- σ-nickel(II) pyrophosphate, (010) surface plane, thickness t = 4.9 Å: HSE06 (remark: not the ground state) net magnetic moment μ 0.36 μB/atom
- Ti3AlB4 [Pmmm], neutral missing Ti atom (12-fold site), 32 atoms per supercell, pure elements as reference: r2SCAN+rVV10 formation energy 5.49 eV
- BaMg2Au2 [I4/mmm], Au-site Ag, 1 out of 10: r2SCAN unit-cell parameter a 4.466 Å, cell parameter along the c axis 12.72 Å, average distance from the dopant site to its 5 nearest neighbors 2.872 Å, ΔV_atom/V_atom 0.444 %
- 1T-platinum(IV) sulfide, Pt-site Bi, 1 out of 9: TM cell spin magnetic moment 1.001 μB, maximum local spin moment 0.076 μB
- CaSnS2 [P4/mmm]: HSE06 calculated electronic band gap 0.00 eV
- PdSn2 [Fm-3m], neutral Pd on the Sn site, Sn-rich case, periodic cell with 24 atoms: r2SCAN+D3(BJ) formation energy 1.26 eV
- Sc2BiSe [R-3m], (10-10) surface plane, thickness t = 3.4 Å: PBEsol surface energy per unit area 1.03 J/m2
- Sc2PdGa3 [P6_3/mmc], (10-10) surface plane, thickness t = 4.6 Å: PBEsol DOS near EF (about ±0.2 eV) 1.014 states/eV per atom
- HfTe3 (hafnium tritelluride) [P2_1/m]: r2SCAN DOS near EF (about ±0.4 eV) 0.277 states/eV per atom
- MgTiIrAl [F-43m], (110) surface plane, thickness t = 4.4 Å: r2SCAN surface energy per unit area 1.68 J/m2
- CaZnGa3 [I-4m2], neutral Ca on the Zn site, 25 atoms per supercell: HSE03 DOS near EF (about ±0.4 eV) 0.206 states/eV per atom
- HfB12 (hafnium dodecaboride) [Fm-3m], (001) surface plane, thickness t = 11.0 Å: LDA surface energy per unit area 4.10 J/m2
- SrLa2P [R3m], (11-20) surface plane, thickness t = 4.1 Å: PBEsol surface energy per unit area 0.80 J/m2
- Mg3Y3PtPd2 [P31m], neutral Mg on the Pd site, 54 atoms per supercell, pure elements as reference: PBEsol formation energy 2.34 eV
- K2CdAsH [P21/m]: LDA calculated maximum gap around the Fermi energy 0.967 eV, calculated E_LUMO − E_HOMO 0.967 eV
- Ca2MgZn4Al3 [P-4m2], neutral Zn on the Al site (5-fold site), 30 atoms per supercell, pure elements as reference: PBEsol formation energy 0.06 eV